Simulation summary

transition-state theory on r2SCAN+rVV10 predicts that the reaction [C2H5S]* + Ru(EtCp)2 → EtCp* + [C2H5S]Ru(EtCp) (Ru(EtCp)2 = bis(ethylcyclopentadienyl)ruthenium) at a full inhibitor layer of ethanethiol (bound by EtSH → C2H5S* + ½ H2; 5.0 per nm²) on TiN (100), bare (1.78 nm² supercell, gas pressure 10 Pa) (remark: not checked against measurements; a higher saddle may lie on the way; no saddle was found; the products lie above the transition state; with estimated vibrations) has a log10 of the reactive sticking coefficient at 250 °C of -37.1. transition-state theory on ωB97M-V//r2SCAN+rVV10 predicts that the reaction [C4H12NSi]* + Ru(cymene)(chd) → [C4H12NSi]Ru(cymene)* + chd (Ru(cymene)(chd) = (1,3-cyclohexadiene)(p-cymene)ruthenium) at a full inhibitor layer of bis(dimethylamino)dimethylsilane (bound by SiMe2(NMe2)2 + H* → SiC4H12N* + C2H7N; 2.1 per nm²) on a-SiO₂ with a surface OH coverage of 4.1 per nm² (1.45 nm² supercell, gas pressure 10 Pa) (remark: not checked against measurements; no saddle was found; one patch of a glass that a learned potential made; the products lie above the transition state; the slab has a lower form; with estimated vibrations) has a log10 of the reactive sticking coefficient at 250 °C of -27.0. transition-state theory on r2SCAN+rVV10 gives the reaction C8H18O3P* + H2 → OctPO3H2 + H* at a full inhibitor layer of octylphosphonic acid (bound by OctPO3H2 → PC8H18O3* + ½ H2; 5.9 per nm²) on pristine Mo(110) (1.54 nm² supercell, gas pressure 10 Pa) (remark: this method missed its lab check on layers' densities and losses) a log10 of the reactive sticking coefficient at 250 °C of -13.8. transition-state theory on rev-vdW-DF2//r2SCAN+rVV10 gives the reaction AlH3(NMe3) → AlH2(NMe3)* + H* (AlH3(NMe3) = trihydrido(trimethylamine)aluminium) at a full inhibitor layer of (dimethylamino)trimethylsilane (bound by SiMe3(NMe2) → SiC5H14N* + ½ H2; 1.9 per nm²), less one molecule per cell, on pristine Ru(0001) (1.57 nm² supercell, gas pressure 10 Pa) (remark: not checked against measurements; an unconfirmed saddle; with estimated vibrations) a log10 of the reactive sticking coefficient at 250 °C of 0.0.